Calculated properties

Formula & Symmetry & Theory & Result \\
\hline
NpHBr2 & P63/mmc & r²SCAN+rVV10 & centre of gravity of the occupied Np 5f states with respect to the top of the valence band -0.20 eV; centre of gravity of the occupied H 1s states with respect to the top of the valence band -3.50 eV \\
tetragonal BiSn2Ba5 & I4/mcm, No. 140 & r²SCAN & centre of gravity of the occupied Ba 5p states with respect to the top of the valence band -14.35 eV; centre of gravity of the occupied Sn 5s states with respect to the top of the valence band -6.66 eV; centre of gravity of the occupied Sn 5p states with respect to the top of the valence band -1.27 eV \\
monoclinic Np2AgLi3Se6 & C2/m, No. 12 & r²SCAN & centre of gravity of the occupied Se 4p states with respect to the top of the valence band -2.21 eV \\
monoclinic Fe2Rb2I7 & Cm, No. 8 & r²SCAN+U+rVV10 & centre of gravity of the occupied I 5p states with respect to the top of the valence band -1.26 eV \\
monoclinic NpLi2K2S4 & C2/m, No. 12 & r²SCAN & centre of gravity of the occupied K 3p states with respect to the top of the valence band -13.51 eV; centre of gravity of the occupied Np 5f states with respect to the top of the valence band -0.72 eV \\
monoclinic Sr6Ge2N & P21/c, No. 14 & r²SCAN & centre of gravity of the occupied Ge 4s states with respect to the top of the valence band -7.01 eV; centre of gravity of the occupied Ge 4p states with respect to the top of the valence band -0.67 eV; centre of gravity of the occupied N 2p states with respect to the top of the valence band -1.68 eV \\
tetragonal MnSbO4 & I41md, No. 109 & r²SCAN+U & centre of gravity of the occupied Mn 3d states with respect to the top of the valence band -4.09 eV; centre of gravity of the occupied Sb 5s states with respect to the top of the valence band -9.61 eV; centre of gravity of the occupied Sb 5p states with respect to the top of the valence band -6.25 eV \\
RbU(SO4)2 & P63/mmc & r²SCAN+U & centre of gravity of the occupied U 5f states with respect to the top of the valence band -0.14 eV \\
monoclinic Ba5P3 & C2/m, No. 12 & r²SCAN+rVV10 & centre of gravity of the occupied Ba 5p states with respect to the top of the valence band -14.45 eV; centre of gravity of the occupied P 3p states with respect to the top of the valence band -2.24 eV \\
Cs2Rh2NpS6 & C2/m & r²SCAN+rVV10 & centre of gravity of the occupied Cs 5p states with respect to the top of the valence band -9.21 eV; centre of gravity of the occupied Rh 4d states with respect to the top of the valence band -2.60 eV \\
Au2NpBr6 & C2/c & r²SCAN+rVV10 & centre of gravity of the occupied Br 4p states with respect to the top of the valence band -2.80 eV \\
orthorhombic UAgTlSe3 & Cmcm, No. 63 & r²SCAN+rVV10 & centre of gravity of the occupied U 5f states with respect to the top of the valence band -0.88 eV; centre of gravity of the occupied Se 4p states with respect to the top of the valence band -2.81 eV \\
Tl2BiNpS4 & P2/m & r²SCAN+rVV10 & centre of gravity of the occupied Np 5f states with respect to the top of the valence band -0.59 eV; centre of gravity of the occupied S 3p states with respect to the top of the valence band -3.37 eV \\
monoclinic NpCu2Cs2Se4 & C2/m, No. 12 & r²SCAN+rVV10 & centre of gravity of the occupied Np 5f states with respect to the top of the valence band -1.22 eV; Se 4p orbital occupancy per atom 4.8; centre of gravity of the occupied Se 4p states with respect to the top of the valence band -2.96 eV \\
monoclinic NpSr2K3Se6 & C2/m, No. 12 & r²SCAN+rVV10 & centre of gravity of the occupied Se 4p states with respect to the top of the valence band -1.26 eV \\
tetragonal GaCs9O4 & I4/mcm, No. 140 & r²SCAN+rVV10 & centre of gravity of the occupied Cs 5p states with respect to the top of the valence band -10.54 eV; centre of gravity of the occupied Ga 4s states with respect to the top of the valence band -6.22 eV; centre of gravity of the occupied Ga 4p states with respect to the top of the valence band -4.17 eV \\